First-principles data

Q: What does vdW-DF-C09 give for a Mg2ZnO3(001) slab in C2/m, monoclinic (5.7-Å-thick slab) (remark: doubtful: it includes the strain energy of another functional's geometry)?
A: The surface energy per unit area is 1.86 J m-2.